Calculated properties

According to PBE+D3(BJ), CuSnO2 in P4mm has a ρ of 5.894 g/cm^3, a mean NN distance of 2.034 angstrom, a lattice parameter along the a axis of 3.858 angstrom, a c-axis length of 4.056 angstrom and a mean distance d_avg of the 4 nearest atoms from the Cu site of 1.959 angstrom.
According to GGA-PBE, Hf2WC3 in I4/mmm has a ρ of 13.54 g/cm^3, a mean NN distance of 2.229 angstrom, a lattice parameter along the a axis of 3.224 angstrom, a c-axis length of 13.61 angstrom and a mean distance d_avg of the 6 nearest atoms from the Hf site of 2.287 angstrom.
At the GGA-PBE level, SnMn2CdO6 in R3 shows a ρ of 6.126 g/cm^3, a mean NN distance of 2.035 angstrom, a lattice parameter along the a axis of 5.371 angstrom, a c-axis length of 14.23 angstrom and a mean distance d_avg of the 6 nearest atoms from the Cd site of 2.373 angstrom.
At the GGA-PBE level, TiVGeSi3 in C2 shows a ρ of 5.077 g/cm^3, a mean NN distance of 2.528 angstrom, a lattice parameter along the a axis of 4.758 angstrom, a lattice constant b of 8.240 angstrom, a c-axis length of 4.884 angstrom and a β (conventional cell) of 119.1 °.
According to GGA-PBEsol, AlGaInAs3 in Pmm2 has a ρ of 4.924 g/cm^3, a mean NN distance of 2.493 angstrom, a lattice parameter along the a axis of 4.103 angstrom, a lattice constant b of 4.106 angstrom, a c-axis length of 17.47 angstrom and a mean distance d_avg of the 4 nearest atoms from the As site of 2.518 angstrom.
According to GGA-PBEsol, ordered CdS0.5Se0.5 in R-3m has a ρ of 6.626 g/cm^3, a mean NN distance of 2.743 angstrom, a lattice parameter along the a axis of 3.901 angstrom, a c-axis length of 19.16 angstrom and a mean distance d_avg of the 6 nearest atoms from the Cd site of 2.761 angstrom.
At the GGA-PBEsol level, Cu3Al in Pmm2 shows a ρ of 7.475 g/cm^3, a mean NN distance of 2.525 angstrom, a lattice parameter along the a axis of 2.748 angstrom, a lattice constant b of 4.128 angstrom, a c-axis length of 4.262 angstrom and a mean distance d_avg of the 12 nearest atoms from the Al site of 2.585 angstrom.
According to GGA-PBE, Ti5C2N3 in R-3m has a ρ of 5.161 g/cm^3, a mean NN distance of 2.133 angstrom, a lattice parameter along the a axis of 3.029 angstrom, a c-axis length of 37.10 angstrom and a mean distance d_avg of the 6 nearest atoms from the Ti site of 2.142 angstrom.